crystal  space group  system  functional  remark  result
Ba3Lu4O9  R3, #146  temperature: 300, mass of: Lu, mass: 98.0  Boltzmann equation in PET-MAD, on a structure that the potential relaxed and DFT didn't, with Lu's mass set to 98  -  mean lattice thermal conductivity at 300 K by the Boltzmann equation in a learned potential, with one element's mass changed 1.49 W/(m K); lattice thermal conductivity in its best direction at 300 K by the Boltzmann equation in a learned potential, with one element's mass changed 1.66 W/(m K); lattice thermal conductivity in its worst direction at 300 K by the Boltzmann equation in a learned potential, with one element's mass changed 1.41 W/(m K); ratio of the best direction's lattice thermal conductivity to the worst's at 300 K by the Boltzmann equation in a learned potential, with one element's mass changed 1.17; mean lattice thermal conductivity with one isotope of each element at 300 K by the Boltzmann equation in a learned potential, with one element's mass changed 1.50 W/(m K); mean width of the phonons, as a share of their frequency, at 300 K by the Boltzmann equation in a learned potential, with one element's mass changed 5.31 %
HgGa2GeAs4  I-42m, #121  temperature: 300, grain: 50, mass of: Ge, mass: 28.1  Boltzmann equation in PET-MAD, on a structure that the potential relaxed and DFT didn't, with Ge's mass set to 28.1  -  mean lattice thermal conductivity at 300 K by the Boltzmann equation in a learned potential, with one element's mass changed 7.87 W/(m K); lattice thermal conductivity in its best direction at 300 K by the Boltzmann equation in a learned potential, with one element's mass changed 8.41 W/(m K); lattice thermal conductivity in its worst direction at 300 K by the Boltzmann equation in a learned potential, with one element's mass changed 6.79 W/(m K); ratio of the best direction's lattice thermal conductivity to the worst's at 300 K by the Boltzmann equation in a learned potential, with one element's mass changed 1.24; mean lattice thermal conductivity with one isotope of each element at 300 K by the Boltzmann equation in a learned potential, with one element's mass changed 7.95 W/(m K); mean width of the phonons, as a share of their frequency, at 300 K by the Boltzmann equation in a learned potential, with one element's mass changed 0.93 %
Na2AgCu3O6  C2/m, #12  temperature: 300, mass of: Ag, mass: 23.0  Boltzmann equation in PET-MAD, on a structure that the potential relaxed and DFT didn't, with Ag's mass set to 23  -  mean lattice thermal conductivity at 300 K by the Boltzmann equation in a learned potential, with one element's mass changed 11.85 W/(m K); lattice thermal conductivity in its best direction at 300 K by the Boltzmann equation in a learned potential, with one element's mass changed 29.15 W/(m K); lattice thermal conductivity in its worst direction at 300 K by the Boltzmann equation in a learned potential, with one element's mass changed 2.99 W/(m K); ratio of the best direction's lattice thermal conductivity to the worst's at 300 K by the Boltzmann equation in a learned potential, with one element's mass changed 9.74; mean lattice thermal conductivity with one isotope of each element at 300 K by the Boltzmann equation in a learned potential, with one element's mass changed 11.94 W/(m K); mean width of the phonons, as a share of their frequency, at 300 K by the Boltzmann equation in a learned potential, with one element's mass changed 2.10 %
LuV(BO3)2  R-3  temperature: 300, grain: 50, mass of: Lu, mass: 88.9  Boltzmann equation in PET-OMat, on a structure that the potential relaxed and DFT didn't, with Lu's mass set to 88.9  without scattering by spins  mean lattice thermal conductivity at 300 K by the Boltzmann equation in a learned potential, with one element's mass changed 10.65 W/(m K); lattice thermal conductivity in its best direction at 300 K by the Boltzmann equation in a learned potential, with one element's mass changed 10.89 W/(m K); lattice thermal conductivity in its worst direction at 300 K by the Boltzmann equation in a learned potential, with one element's mass changed 10.17 W/(m K); ratio of the best direction's lattice thermal conductivity to the worst's at 300 K by the Boltzmann equation in a learned potential, with one element's mass changed 1.07; mean lattice thermal conductivity with one isotope of each element at 300 K by the Boltzmann equation in a learned potential, with one element's mass changed 10.75 W/(m K); lattice thermal conductivity along a at 300 K by the Boltzmann equation in a learned potential, with one element's mass changed 10.89 W/(m K)